Calculated properties

## Ni2Al3 [P-3m1], Ir migration by the vacancy mechanism, on Ni's site, paired with a vacancy of Ni
PBEsol on r2SCAN geometries results
remark: the same calculation in r2SCAN missed its lab check
activation energy for diffusion with a frozen-in vacancy concentration: 2.97 eV

## gaseous Ni(CO)(N2), name: carbonyl(dinitrogen)nickel
binary-encounter-Bethe (BEB) theory on G0W0 levels//ωB97X-D3(BJ) results
remark: not checked against measurements
8 eV total electron ionisation (EI) cross-section: 0.132 Å²
10 eV total electron ionisation (EI) cross-section: 0.743 Å²
12 eV total electron ionisation (EI) cross-section: 1.32 Å²
15 eV total electron ionisation (EI) cross-section: 2.05 Å²
20 eV total electron ionisation (EI) cross-section: 3.70 Å²
30 eV total electron ionisation (EI) cross-section: 6.66 Å²

## (2×1) dimer reconstruction of silicon (100) bearing one chemisorbed hydrogen atom on each dimer atom, reaction Si-H* + PCl3 → Si-PCl2* + HCl (ligand exchange on a hydrogen-ended surface), slab area 1.18 nm² per cell
transition-state theory on r2SCAN+rVV10 results
remark: not checked against measurements; a lower path may exist
common logarithm of the rate coefficient in s⁻¹ for reaction from the adsorbed state at T = 300 °C: -3.1
common logarithm of the rate coefficient in s⁻¹ for reaction from the adsorbed state at T = 400 °C: -0.7

## [Fe(C₅H₇O₂)₂(H₂O)₂]+ in water, octahedral, sextet, ligand bound by 4 carbonyl O; ligand, in any protonation state: acetylacetonate
B3LYP-D4/C-PCM with 12 explicit outer waters results
average bond distance between Fe and the ligand's carbonyl O: 1.998 Å
average iron–water bond length: 2.099 Å
number of solute–H···OH₂ hydrogen bonds to the outer waters: 4
no. of H-bonds accepted from outer H₂O: 4

## the reactant complex of the gas-phase protolysis HfCl4 + CH3CH2OH → Hf(CH3CH2O)Cl3 + HCl, singlet
PW6B95-D3(BJ)//ωB97X-D3(BJ) results
remark: not checked against measurements
enthalpy at 298 K with respect to the infinitely separated reactants: -81.9 kJ mol⁻¹

## amorphous Nb₂O₅ network, one Kr atom, at one cell's bottleneck, in a ring of 7 Nb and 7 O atoms, centred 1.97 Å from the nearest atom of the undisturbed glass, closest contact Kr to O 2.72 Å
r2SCAN on r2SCAN+rVV10 geometries results
remark: not checked against measurements; a learned potential made the glass; bonds of the glass change
energy barrier for permeation from the gas phase to the highest saddle point on the most favourable path through the glass: 3.35 eV
bottleneck energy of the easiest diffusion path through the glass, relative to the most stable site: 2.47 eV

## N substituting for O near the a-HfO₂/a-In₃GaZn₂O₈ interface, 2.6 Å deep in the a-In₃GaZn₂O₈ layer measured from interface 1, bonded to 3 In and 1 Zn
HISS results
remark: one site in one model; a metastable level in HSE06; the same calculation in HSE06 missed its lab check
thermodynamic transition level ε(0/-1) relative to the valence band maximum of amorphous In₃GaZn₂O₈: 1.83 eV

## bare TiO₂ anatase (101), ligand transfer O* + CF4 → O-CF3* + F*, which hands F to a top Ti atom (originally bonded to 5 O), 1.55 nm^2 surface supercell
HSE06-D3(BJ)//r2SCAN+rVV10 results
remark: not checked against measurements
adsorption energy before reaction (negative if bound): -0.22 eV
product energy with respect to the separated reactants: -1.20 eV

## bare W(110) slab, surface W atom (bonded to 10 W, and to P of the adsorbate; level with the adsorbate-free surface's top heavy atom; one of 3 alike) beside reacted PCl3 (split into P (on W) and 3 × Cl (on W)), adsorbed at an areal density of 0.88/nm²
RPBE ΔSCF on r2SCAN+rVV10 geometries results
remark: its lab check passed, but had no case like this; other products may be lower
W 4f7/2 core-level binding energy (CLBE, Fermi-level reference, aligned to one measured peak): 31.22 eV
W 4f7/2 BE shift from the substrate signal: -0.17 eV

## N in-diffusion at Co/Si-terminated CoSi(100), 1.3 N nm⁻², initial state: lowest-energy site ≤ 2.15 Å deep, final state: lowest-energy site 2.15–4.3 Å deep
BEEF-vdW + harmonic transition-state theory on rescaled rev-vdW-DF2 geometries and vibrations results
remark: not checked against measurements; a lower route may have been missed
rate constant at 200 °C expressed as log₁₀(k/s⁻¹): -4.5
rate constant at 300 °C expressed as log₁₀(k/s⁻¹): -1.4
rate constant at 400 °C expressed as log₁₀(k/s⁻¹): 0.8

## added Ir atom in a-La₂Hf₂O₇, E_F halfway between the valence and conduction band edges
r2SCAN+rVV10 on r2SCAN geometries results
remark: not checked against measurements; a learned potential made the glass
equilibrium charge state: 1 e

## amorphous HfO₂ surface with F at an areal density of 6.7 atoms/nm², C atom (bonded to 3 H and C; one of 2 alike) of intact adsorbed acetylacetone (enol), adsorbed at an areal density of 0.84/nm²
HSE06 ΔSCF on r2SCAN+rVV10 geometries results
remark: not checked against measurements; one small patch, and a learned potential made the glass; the surface is metastable, as it has a lower form
core-level shift of C 1s with respect to the C bonded to 3 H and C in gaseous acetylacetone, averaged over 2 such atoms: 0.47 eV

## a-InGaZnO (In:Ga:Zn = 4:1:1), In atom (neighbours O at 2.11, 2.13, 2.15, 2.15 and 2.19 Å; H at 1.95 Å; nearest metal In at 2.98 Å; 1.95 Å from the defect) at an O vacancy holding two H (charge +2; as one H on metal and a hydroxyl; the missing O was bonded to 4 In; nearest metals In at 2.1 Å, In at 2.3 Å, In at 2.5 Å, In at 2.6 Å and Ga at 3.3 Å)
LAK ΔSCF on r2SCAN geometries results
remark: not checked against measurements; a learned potential made the glass; without the cell's charged background, about 0.2 eV higher per unit of positive charge
ΔE_B(In 3d) with respect to the pristine-film In average: 0.15 eV

## amorphous Ga-Zn oxide (Ga:Zn = 1:1), O atom (bonded to 1 Ga and 2 Zn at 1.80 to 1.95 Å) (the highest in coupling of 3 such), defect-free, quenched sample 6
HSE06 on r2SCAN geometries results
remark: such values missed their lab check; a learned potential made the glass
C_Q(¹⁷O): 4.99 MHz

## amorphous InGaO_x (In/Ga = 1/2), In atom (bonded to 6 O; 3.63 Å from the defect) at an O vacancy (charge +2; the missing O was bonded to 2 In and 2 Ga; nearest metals Ga at 2.3 Å, In at 2.4 Å, Ga at 2.4 Å, In at 2.4 Å and Ga at 3.3 Å)
HSE06 on r2SCAN geometries results
remark: such values missed their lab check, which had only other elements; a learned potential made the glass
QCC C_Q for In-115: -341 MHz

## a 4-layer stack of GaSe in AbbA BccB CaaC AccA stacking, sites lettered from the bottom, anions in capitals
r2SCAN+rVV10 results
remark: not checked against measurements
fraction of the CBM state localized on layer 1 from the bottom: 21 %
fraction of the CBM state localized on layer 2 from the bottom: 33 %
fraction of the CBM state localized on layer 3 from the bottom: 29 %
fraction of the CBM state localized on layer 4 from the bottom: 17 %

## ordered Ga₀.₅Al₀.₅Sb [P-4m2], potassium substitutional on gallium (KGa), ordered alloy
r2SCAN+rVV10 with HSE06 band edges results
remark: a further charge may be stable
q_min (lowest stable charge state): -2 e

## β-Ga2O3 [C2/m], P on O's site, on the O site with 4 Ga neighbours at a mean 2.01 Å, and after taking an electron on the O site with 3 Ga neighbours at a mean 1.87 Å, net spin 0 μB at charge +7 and 1 μB at charge +6
DD-r2SCAN results
remark: it has rearranged away from the named sites; the same atoms are lower as another defect; one charge is never the lowest (negative U); an unsure charge correction; one vibration describes it poorly; such values missed their lab check
Huang–Rhys factor in charge state +7, starting from the geometry of charge state +6: 74
effective phonon energy ħΩ in charge state +7, along the +7/+6 configuration coordinate: 33 meV
effective phonon energy ħΩ in charge state +6, along the +7/+6 configuration coordinate: 29 meV

## gaseous BH2(OH2), name: aquadihydridoboron
G0W0@ωB97X-D3(BJ)//ωB97X-D3(BJ) results
remark: not checked against measurements
electron binding energy of occupied level 7, numbered downward from the highest with degenerate levels taken together: 16.4 eV
electron binding energy of occupied level 8, numbered downward from the highest with degenerate levels taken together: 19.2 eV
electron binding energy of occupied level 9, numbered downward from the highest with degenerate levels taken together: 21.5 eV
electron binding energy of occupied level 10, numbered downward from the highest with degenerate levels taken together: 35.2 eV

## α-cristobalite SiO₂(101) with a single-silanol density of 4.9 nm⁻², reaction O-BCl2* + N2H4 → O-BCl(NHNH2)* + HCl (co-reactant's ligand exchange; following O-H* + BCl3 → O-BCl2* + HCl; the grafted B is bonded to one O of the surface), slab area 1.63 nm² per cell
HSE06-D3(BJ)//r2SCAN+rVV10 results
remark: not checked against measurements
reactant adsorption energy (negative if bound): -1.75 eV
reaction energy from separated reactants to separated products: -0.38 eV
reaction energy at the best site found, after byproduct desorption and relative to the separated reactants: -0.74 eV

## aq. reaction producing SnF₃Cl + Sn(OH)₃(NH₂) from HCl + Sn(OH)₃(NHSnF₃), un-ionized molecules at 1 M in pure water, without explicit solvation
ωB97M-V/C-PCM//B3LYP-D4 results
remark: checked against only a few measurements
ΔG_rxn at 25 °C: -48.8 kJ mol⁻¹

## Ni at the Σ7 (321)[-111] symmetric tilt grain boundary in fcc Cu, substituting for Cu 1.7 Å from the boundary plane, one solute atom per 0.96 nm²
r²SCAN results
remark: this method missed its lab check
impurity segregation energy with respect to the substitutional position in bulk Cu (negative = attractive): 0.05 eV

## Lu:Hf₀.₅Zr₀.₅O₂ in the antipolar Pbca phase, 6.25 cation% Lu, with compensating V_O on 1.56% of O sites, 0% biaxial strain relative to the polar phase's (001) plane, lowest-energy orientation for this phase, one Hf₁₅Zr₁₅Lu₂O₆₃ SQS cell
HSE06 on r2SCAN+rVV10 geometries results
remark: not checked against measurements
computed band gap E_g (counting any defect levels): 5.03 eV

## Co(CO)₂(NO)* → Co(CO)(NO)* + CO* on Co/Si-terminated CoSi₂(110)
r2SCAN+rVV10//rev-vdW-DF2 results
remark: the same calculation in rev-vdW-DF2 missed its lab check; the saddle has no imaginary mode on a rigid slab
E_a from the adsorbed reactant: 0.02 eV

## zinc blende Si₀.₅Ge₀.₅, gold substitutional on silicon (AuSi), an ordered alloy, charge 0, spin 1/2, about Cs symmetry, nucleus: Si with 4 Ge at 2.35 to 2.40 Å, 4.78 Å from the atom with the most spin
HSE results
remark: not the lowest state that a search found; the ground state is unsure; sensitive to the k-mesh; rough, as it's sensitive to the k-mesh; the isotropic part lacks core polarization
A_iso(²⁹Si): 9.02 MHz
b(²⁹Si) (A∥ = a + 2b): 1.80 MHz

## amorphous Si3N4 with 4.3 NH2 and 4.3 NH per nm², band of the antisymmetric N-H stretch of hydrogen-bonded NH2 bonded to Si (one mode per cell) at the reacting site before the step N-H* + Hf(NMe2)4 → N-Hf(NMe2)3* + HNMe2, 1.2 nm² cell
r2SCAN+rVV10 results
remark: one small patch, and a learned potential made the glass
average bond length for the stretching mode: 1.007 Å
axial component of the bond's Cartesian interatomic force constant: 43.2 eV/Å²
d_HB(H···N): 2.13 Å

## monoclinic (P21/c) Hf0.5Zr0.5O2 with Ca on 3.12% of the cation sites and Ta on 6.25% of the cation sites, stress-free, one quasi-random Zr15Hf14Ta2CaO64 cell
r2SCAN+rVV10 results
mean Z* of Ta: 6.23 e
mean Z* of Hf: 5.20 e
mean Z* of Zr: 5.27 e
mean Z* of Ca: 2.54 e
mean Z* of O: -2.61 e

## unsupported 6-cation-layer Hf₀.₅Zr₀.₅O₂ (001) slab cleaved from the monoclinic P21/c phase, Hf and Zr in alternate planes, 2×1 cell, bare, doped with 1 Ce for Hf per 53 Å² cell, dopants in the middle layers
one-shot HSE06 on r2SCAN+rVV10 orbitals and geometries results
remark: not checked against measurements
solution energy per Ce from fluorite-type (C1) CeO₂, precipitating monoclinic HfO₂: 0.616 eV per Ce

## zirconium orthosilicate [I4₁/amd], interstitial iron atom (Feᵢ), minimum-energy geometry along the jump path
HSE results
remark: not checked against measurements
V_rel (q = +3, E_F = VBM): 12.4 Å^3
relaxation volume in charge state +3 with the Fermi level at the conduction band minimum: 25.6 Å^3

## reaction Si₃H₈* → SiH₃SiH₂* + SiH₃* on Si-terminated tetragonal MoSi₂(112) precovered with 14.5 F per nm², cell cross-section 1.24 nm^2
harmonic transition-state theory on optB88-vdW//rev-vdW-DF2 results
remark: the same calculation in rev-vdW-DF2 missed its lab check on clean surfaces' barriers; the layer has a lower arrangement that the search missed; the surface itself rearranges; counts from the reactant's rearranged layer; may include a further rebuilding of the surface; no saddle, and the path may rise further
log10(reaction probability per collision from the gas) at 300 °C, site blocking by the layer ignored: -18.2

## hydroxylated α-Al2O3(0001), with 5.1 terminal OH and 5.1 bridging OH per nm², etch step *Al + *OH + HBr(g) → *Al-Br + H2O(g) (HBr turning OH into H2O), 1.37 nm² cell
rev-vdW-DF2//r2SCAN+rVV10 results
remark: not checked against measurements; other bonds change too
reaction energy from separated reactants to separated products: -0.01 eV
relative energy of the adsorbed product state (separated reactants = 0): -0.94 eV

## amorphous InGaO_x (In/Ga = 3/1), O atom (bonded to 2 In and 1 Ga; 2.93 Å from the defect) at an O vacancy (charge +2; the missing O was bonded to 2 In and 2 Ga; nearest metals Ga at 2.0 Å, Ga at 2.1 Å, In at 2.6 Å, In at 2.7 Å and In at 3.6 Å)
LAK on r2SCAN geometries results
remark: such values missed their lab check; a learned potential made the glass
C_Q(¹⁷O): 5.50 MHz